Calculated properties

Ti3TaNb, (110) film, about 10 Å thick (on the ordered crystal's own axes), with Hf for the outermost Nb / BEEF-vdW / DOS within ~0.2 eV of EF 1.620 states/eV per atom
RhPt₂Al₃(110) surface (P4/mmm), 8.2 Å slab / v2-sregTM / DOS within ~0.2 eV of EF 0.352 states/eV per atom